{"compound": "AlGa₅As₆", "space_group": "R3", "system": "O atom occupying an As lattice site (site 4 of 4), 1/12 substitution", "method": "DFT-PBEsol", "energy of substitution [eV]": -1.23}
{"compound": "zinc metastannate", "space_group": "R3c", "system": "Ta atom occupying a Sn lattice site, 1/8 substitution", "method": "DFT-PBE", "remark": "doubtful", "energy of substitution [eV]": -3.46}
{"compound": "Mn₂KAs₂", "space_group": "I4/mmm", "system": "Al atom occupying a Mn lattice site, 1/10 substitution", "method": "DFT-PBE", "energy of substitution [eV]": -0.39}
{"compound": "Bi₃SbSe₃Te₃", "system": "Br atom occupying a Se lattice site (next to 3 Bi) in a sheet, 1/6 substitution", "method": "SevenNet-0 (machine-learned potential)", "energy of substitution [eV]": -0.54}
{"compound": "beta-GaS", "space_group": "P63/mmc", "system": "Sn substituting for Ga, under +1% of biaxial strain in the (0001) plane, 1 in 16", "method": "PBE+D3(BJ)", "energy of substitution [eV]": 1.76}
{"compound": "Co2FeSi", "space_group": "Fm-3m", "system": "Ru substituting for Fe, 1 in 8", "method": "MACE-MPA-0 (machine-learned potential)", "energy of substitution [eV]": 1.60}
{"compound": "Mo₂Nb₃TiC₃", "space_group": "P3m1", "system": "Ta atom occupying a Ti lattice site, 1/4 substitution", "method": "PET-OMAD-S (machine-learned potential)", "energy of substitution [eV]": 0.15}
{"compound": "Al2NP", "space_group": "P3m1", "system": "Si substituting for P, 1 in 9", "method": "DFT-r2SCAN", "energy of substitution [eV]": 2.73}